First-principles data

r²SCAN predicts that hexagonal CaSb(112̄0) in P6₃/mmc (slab thickness = 14.2 Å) (remark: doubtful: the k-mesh, or the interpolation on it, may be too coarse) has a surface energy of 0.56 J/m².
PET-OMat-S (machine-learned potential) predicts that the (100) surface of Hf2TaSi2 in P4/mbm (16.9 Å film) has a surface energy of 2.51 J/m².
HSE06 predicts that tetragonal SnHf₅Sb₂(101) in I4/mcm (slab thickness = 5.0 Å) (remark: doubtful: it includes the strain energy of another functional's geometry) has a surface energy of 1.23 J/m².
SevenNet-0 (machine-learned potential) gives rhombohedral Co₇Ir(112̄0) in R3̄m (slab thickness = 6.3 Å) a surface energy of 2.48 J/m².